Calculated properties

Compound; Symmetry; Method; Result
AuSc2Tl; P4/mmm; DFT (r2SCAN); bulk modulus B 88 GPa
Ga4In3N7; R3m; PBE0; theoretical band-gap energy 1.94 eV